First-principles data

| formula | system | functional | remark | result |
|---|---|---|---|---|
| H-atom loss on electron ionization of gaseous CH$_{2}$Br (products: CHBr⁺ + H + 2 e⁻) | - | PBE0-D3(BJ)//ωB97X-D3(BJ) | not checked against measurements | thermodynamic energy threshold E$_{thr}$ at 0 K 13.35 eV |
| AlEt3 adsorbed on bare CoSi2(111), ending in a Si-Co-Si trilayer | molecular adsorbate, areal density 0.91 nm⁻² | rev-vdW-DF2 | at best metastable, as a reacted form is lower in r2SCAN+rVV10 | shortest Al_ads–Co_surf bond distance 2.58 Å |
| MoNF$_{2}$* → MoF$_{2}$* + N* on the Mo/N-terminated β-Mo$_{2}$N(001) surface | - | optB88-vdW//rev-vdW-DF2 | the same calculation in rev-vdW-DF2 missed its lab check; the saddle has no imaginary mode on a rigid slab; the barrier may be too low, as DFT didn't follow the whole path | energy barrier for the surface reaction from the adsorbed initial state 1.22 eV |
| Al(CH3)2ClF adsorbed on Al-terminated Al3Ta(110) | - | rev-vdW-DF2 | - | net QTAIM charge on the adsorbate -0.98 e; change in work function due to adsorption of one adsorbate per 1.4 nm² 0.30 eV; maximum harmonic vibrational wavenumber of the adsorbate 3006 cm⁻¹ |